Q: What does DD-PBE0 on HSE06 geometries give for an yttrium-on-hafnium substitution in polar orthorhombic HfO2 (Pca2_1) (charge +1, spin 1, about C1 symmetry, nucleus: Y with 7 O at 2.14 to 2.41 Å, part of the defect, 4.63 Å from the atom with the most spin) (remark: a lower, rearranged state exists; the defect's images may have set the spin's place; the electron may be partly the host's own)?
A: The Voronoi spin population of the atom is 0.003 electrons.